Calculated properties

Compound  Space group  System  Theory  Remark  Result
beta-Ga2O3  -  (Si_Ga + O_i) complex, charge +1, at a 4-fold site of Ga and a 3-fold site of O, Cs symmetry, local vibrational mode: the highest of 5, mainly a stretch of O-O  HSE06 at r2SCAN's lattice  its lab check passed, but had no case like this  harmonic wavenumber 1149 cm-1
Ta2C  P-3m1, no. 164  Pt_Ta, rich limits set by the pure elements or spontaneous vacancies, ignoring other compounds  optB86b-vdW on r2SCAN geometries  not checked against measurements  solution energy (Ta-rich, Pt from bulk Pt) 2.14 eV; solution energy (C-rich, Pt from bulk Pt) 1.15 eV
Ag_6 on bare Si(100)-p(2×2) with tilted (buckled) dimers  -  lowest form found, unreacted with the surface  PBEsol  the same calculation in r2SCAN+rVV10 missed its lab check; may include a change of the surface itself  binding energy per atom against isolated adatoms (positive if bound) 0.25 eV; energy to detach one atom as an isolated adatom 0.37 eV
SrO-terminated, hydroxylated and reconstructed tetragonal SrTiO3(001) surface with two-Sr-bridging OH and lattice OH, after exchanging 3.3 OH per nm² for Br  -  reaction OH(surface) + 1/2 Br2(g) → Br(surface) + 1/2 O2(g) + 1/2 H2(g), 1.21 nm² cell  HSE06//r2SCAN+rVV10  not checked against measurements  mean reaction energy (from zero up to this coverage) 1.00 eV
W(110)-(2×1)-O (θ = 1/2, 3-fold hollow sites)  -  surface W atom (bonded to 2 O and 10 W, and to C of the adsorbate; 1.1 Å below the adsorbate-free surface's top heavy atom) beside the adsorbed product of the step AlMe3 → AlMe2* + Me*, coverage 0.88 per nm²  PBEsol ΔSCF on r2SCAN+rVV10 geometries  its lab check passed, but had no case like this; the product may have lower forms  core-level W 4f7/2 binding energy (from the Fermi level, calibrated to one measured line) 31.82 eV; core-level W 4f7/2 binding-energy shift (relative to the substrate's own line) 0.43 eV
Hf  P63/mmc, no. 194  interstitial Cl (Cl_i) diffusion, in the fastest direction, within the (001) plane, under 1 bar each of HCl and H2, as if the solution stayed dilute and no compound formed  r2SCAN + harmonic transition-state theory  not checked against measurements  log10 of the permeability in atoms/(m s) (100 °C) -13.5; log10 of the permeability in atoms/(m s) (400 °C) 0.3; log10 of the permeability in atoms/(m s) (800 °C) 6.8
non-crystalline Ga-Zn oxide of metal composition Ga:Zn = 5:1  -  O atom (bonded to 3 Ga; to 2 Ga and 1 Zn without the defect; 3.62 Å from the defect) at interstitial H (charge -1; as a hydroxyl; nearest metals Ga at 2.5 Å, Ga at 2.8 Å, Ga at 2.8 Å, Ga at 2.8 Å and Zn at 3.2 Å)  HSE06 on r2SCAN geometries  such values missed their lab check; a learned potential made the glass; metals trap two of the electrons; the sign means little, as η is near 1  quadrupole coupling C_Q of ¹⁷O 3.96 MHz
non-crystalline Ga-Zn oxide of metal composition Ga:Zn = 1:1  -  O atom (neighbours Ga at 1.86 Å (which has 4 O), Ga at 1.90 Å (4 O), Ga at 1.90 Å (4 O)), defect-free, quenched sample 3, 1 eV broadening, energy scale calibrated to ZnO's measured peak  r2SCAN with half a core hole  not checked against measurements; a learned potential made the glass  peak cross-section of the O K-edge absorption (1st of 2 peaks) 1.00 Mb; peak cross-section of the O K-edge absorption (2nd of 2 peaks) 1.50 Mb
gaseous NbO2Cl  -  name: chlorodioxoniobium  binary-encounter-Bethe (BEB) theory on G0W0 levels//ωB97X-D3(BJ)  not checked against measurements  total electron-impact ionization cross section at 12 eV 0.0699 Å²; total electron-impact ionization cross section at 15 eV 1.31 Å²; total electron-impact ionization cross section at 20 eV 3.81 Å²; total electron-impact ionization cross section at 30 eV 7.10 Å²; total electron-impact ionization cross section at 50 eV 9.97 Å²; total electron-impact ionization cross section at 70 eV 10.8 Å²
one nickel atom adsorbed on the bare (0001) face of β-phase Si3N4  -  -  transition-state theory on rev-vdW-DF2 with r2SCAN+rVV10's prefactor  the same calculation in r2SCAN+rVV10 missed its lab check on barriers; functionals disagree on its spin; the surface is metastable, as it has a lower form  rate per path of hopping in the easiest direction (25 °C) 3.2e-14 s⁻¹; rate per path of hopping in the easiest direction (100 °C) 5.9e-09 s⁻¹; rate per path of hopping in the easiest direction (250 °C) 0.0059 s⁻¹; rate per path of hopping in the easiest direction (400 °C) 13 s⁻¹
polar orthorhombic (Pca21) ZrO2 with Er on 6.25% of the cation sites and compensating vacancies on 1.56% of the O sites  -  (111) film at -2% biaxial strain, one quasi-random Zr30Er2O63 cell, lowest unconstrained path found for polarization reversal in 32 formula units  LDA  not checked against measurements  switching barrier 17.5 meV per formula unit
BiSbTe3  P2/m, no. 10  Pb_Sb, an ordered alloy  HSE06  this method missed its lab check  highest stable charge 0.00 e; lowest stable charge -1 e
amorphous phase of In-Ga-Zn-O with 2:1:3 cation stoichiometry  -  O atom (bonded to 4 Zn; 3.12 Å from the defect) at an O vacancy (charge 0; the missing O was bonded to 1 In, 1 Ga and 2 Zn; nearest metals Zn at 1.6 Å, Zn at 1.6 Å, In at 2.0 Å, Ga at 2.3 Å and Zn at 3.3 Å)  HSE06 on r2SCAN geometries  such values missed their lab check; a learned potential made the glass  quadrupole coupling C_Q of ¹⁷O -2.96 MHz
gas-phase dissociative ionization e⁻ + LaH(NMe2)2 → La(NMe2)2⁺ + H + 2 e⁻  -  -  B2GP-PLYP-D3(BJ)//ωB97X-D3(BJ)  not checked against measurements  thermochemical threshold energy at 0 K 7.39 eV
ordered Hf0.5Zr0.5O2  Pc, no. 7  Au_Hf, net spin 1 μB at charge 0 and 0 μB at charge -1  HISS  such values missed their lab check  emission width at 0 K (electron capture at charge 0) 0.55 eV
amorphous HfO2 with 6.7 OH per nm²  -  Cl atom (in AlCl2; bonded to Al) of the adsorbed product of the step O-H* + AlCl3 → O-AlCl2* + HCl, coverage 0.84 per nm²  PBEsol ΔSCF on r2SCAN+rVV10 geometries  not checked against measurements; one small patch, and a learned potential made the glass; the product may have lower forms  core-level Cl 2p3/2 binding-energy shift (relative to Cl bonded to Al in gaseous AlCl3) -2.93 eV
the gas-phase dissociation Sc(NEtMe)2(OH) → Sc(NEtMe)(OH) + NEtMe  -  -  r2SCAN-D4//ωB97X-D3(BJ)  not checked against measurements  bond dissociation energy at 0 K 3.47 eV
aqueous Sc(OH)F(H2O)-OSc(OH)2(H2O) + HCl reaction (Sc–O cleavage, Sc2O3 cluster model)  -  3 further explicit waters, etchant at 1 mol/L, its parts already together, a path on which the metal first binds the new group  ωB97M-V/C-PCM//B3LYP-D4  this method missed its lab check; the change with temperature is unreliable; the metal has fewer neighbors than in many solids, so may react far more easily than its film; the metal may hold too few waters; ωB97M-V's barriers on metals are below measured ones; forms with a further bridge, which can be much lower, were left out  log10 of the Eyring rate per bond in s⁻¹ (80 °C, 1 mol/L of preassociated etchant) 4.0
H3O⁺-assisted cleavage of the Si-Si bond in the silicon model cluster SiH2(OH)-SiH3 by HF in water  -  3 further explicit waters, etchant at 1 mol/L, its parts already together, associative path  PBE0-D3(BJ)/SMD//B3LYP-D4  this method missed its lab check; the change with temperature is unreliable  log10 of the Eyring rate per bond in s⁻¹ (80 °C, 1 mol/L of preassociated etchant) -4.2
non-crystalline In-Ga oxide of metal composition In:Ga = 1:5  -  O atom (bonded to 2 In and 1 Ga at 1.80 to 2.18 Å), defect-free, quenched sample 8  r2SCAN with semicore states  such values missed their lab check; a learned potential made the glass  quadrupole coupling C_Q of ¹⁷O 3.80 MHz
oxidative addition CoH(PF3)3(g) + CH4(g) → CoH2(CH3)(PF3)3(g)  -  -  ωB97X-D3(BJ)  -  Hirshfeld charge on the Co in the first reactant -0.18 e; C-H distance (reacting bond in the second reactant) 1.10 Å; C-H Mayer bond order (reacting bond in the second reactant) 1.00; Hirshfeld charge on the C in the second reactant -0.17 e
Ta  Im-3m, no. 229  interstitial Rh (Rh_i) diffusion  r²SCAN  not checked against measurements; activation energies built on it missed their lab check  migration barrier (along [010]) 0.05 eV; migration barrier (in all three dimensions) 0.07 eV
ZrSi2  Cmcm  Pt migration by the vacancy mechanism, on Zr's site, paired with a vacancy of Zr, axes c < a < b  optB86b-vdW on r2SCAN geometries  the same calculation in r2SCAN missed its lab check  activation energy of diffusion at a fixed vacancy concentration 3.33 eV
grain-boundary diffusion of Al along the (11-23)[1-100] symmetric tilt boundary of hcp Ru  -  -  PBEsol  the same calculation in r2SCAN missed its lab check  activation energy including any defect formation (along [1-100]) 2.30 eV; activation energy including any defect formation (along [11-2-2]) 2.90 eV; activation energy in the easiest direction minus the bulk's -2.74 eV; activation energy in the easiest direction minus the bulk's, plus the segregation energy -3.58 eV
Si0.5Ge0.5(100)-(2×1), with one H on each dimer atom  -  etch step (*Ge)2(*SiH)Ge• + ClF3(g) → (*Ge)2(*SiH)GeF + ClF2(g) (the dangling bond taking F from ClF3), 1.22 nm² cell  HSE06-D3(BJ)//r2SCAN+rVV10 with a ωB97M-V cluster correction  not checked against measurements; a structure isn't fully relaxed; one random arrangement of the alloy; other bonds change too  reaction energy (from the separated reactants to the separated products) -2.77 eV; desorption energy of the gaseous product 2.80 eV
CH2C* → CHC* + H* step on the (001) face of Al/Cu-terminated η2-CuAl, indexed with b < c < a  -  -  rev-vdW-DF2  -  C-H distance in the transition state (breaking bond) 1.54 Å; magnitude of the transition state's imaginary frequency (rigid slab) 819 cm-1; net Bader charge on the adsorbate in the transition state -1.59 e; zero-point correction to the forward barrier -0.19 eV
the reaction H2* → 2 H* on Al/Ir-terminated IrAl(110) precovered with 8.8 Cl per nm²  -  1.02 nm² cell  harmonic transition-state theory on rev-vdW-DF2  this method missed its lab check on clean surfaces' barriers; the barrier may be too low, as DFT didn't follow the whole path  log10 of the forward rate constant in s⁻¹ (200 °C) -7.0; log10 of the forward rate constant in s⁻¹ (300 °C) -4.2; log10 of the forward rate constant in s⁻¹ (400 °C) -2.2; log10 of the reaction probability per collision from the gas (300 °C, if the layer doesn't block it) -15.7
formation of CH2CH2OH* and H* from CH3CH2OH* on the Mo(110) slab with Cp preadsorbed at a surface density of 2.3 nm⁻²  -  1.75 nm² cell  harmonic transition-state theory on RPBE//rev-vdW-DF2  any barrier to entering the layer is left out  log10 of the reaction probability per collision from the gas (300 °C, if the layer doesn't block it) -15.9
gaseous Fe(OAc)3  -  name: tris(acetato)iron  ωB97X-D3(BJ)  -  zero-point energy 4.217 eV
luzonite Ga₀.₇₅Al₀.₂₅As  P-43m  bromine-for-arsenic substitution, atomically ordered alloy, each species in equilibrium with its pure elemental phase  rev-vdW-DF2 with HSE06 band edges  not checked against measurements  formation energy with Fermi level in mid gap 1.25 eV; most stable charge with Fermi level in mid gap 2 e
TiB2  P6/mmm  Zr migration by the vacancy mechanism, on Ti's site, paired with a vacancy of Ti  r²SCAN  -  Bader charge of Zr (at the transition state) 1.64 e; magnetic moment of Zr (at the transition state) 0 μB; relaxation volume (at the transition state) 8.3 Å³; shortest Zr-B distance (at the transition state) 2.18 Å; shortest Zr-Ti distance (at the transition state) 2.72 Å
adsorbate-free Ir(111)  -  band of the symmetric Ga-C stretch of CH3 bonded to Ga (one mode per cell) at the reacting site after the step GaMe3 → GaMe2* + Me*, 1.0 nm² cell  rev-vdW-DF2  such values missed their lab check in r2SCAN+rVV10; the product may have lower forms  harmonic wavenumber 484 cm-1